Relaxed structures from a DFT study of the gas-phase insertion ScCl3 + GeH2 → Sc(GeH2Cl)Cl2

They can include metastable forms and fragments. Learned potentials proposed many of the starting structures.

A free molecule (3 Cl, 1 Ge, 2 H and 1 Sc atoms, singlet), relaxed in ωB97X-D3(BJ):
7
pbc="F F F"
Sc -0.562 -1.211 -0.056
Cl -2.826 -1.297 0.152
Cl 0.605 -2.836 -1.138
Cl 0.627 -0.026 1.705
Ge 0.429 1.236 -0.336
H -0.189 2.536 0.228
H 1.916 1.597 -0.555
